Calculated properties

O vacancy with added 2 H near the interface of SiO2 on the polar faces of 4H-SiC, 0.9 Å into a-SiO2 from interface 1 (a-SiO2 on Si-face (0001) 4H-SiC) by r2SCAN (remark: one site in one model; not checked against measurements) => binding energy (positive if bound) relative to 2 separate atoms of interstitial H 4.1 Å into the amorphous SiO2 (Fermi level at mid-gap of 4H-SiC) 2.62 eV, binding energy (positive if bound) relative to 2 separate atoms of interstitial H 4.1 Å into the amorphous SiO2 (Fermi level at the CBM of 4H-SiC) 2.37 eV
V_O–2H complex near the interface of a-SiO2 on a-InGaZnO4, 0.8 Å into the a-InGaZnO4 from interface 1 by r2SCAN (remark: one site in one model; a lower structure may be missing; the passivant doesn't stay bonded at the defect; includes a wider rearrangement of the stack; an unsure charge correction; its depth differs with its charge; not checked against measurements) => binding energy, positive = bound, referenced to 2 separate H interstitial atoms 4.1 Å into the amorphous SiO2, at EF = EV(a-InGaZnO4) 2.21 eV, binding energy (positive if bound) relative to 2 separate atoms of interstitial H 4.1 Å into the amorphous SiO2, Fermi level at the CBM of amorphous InGaZnO4 2.21 eV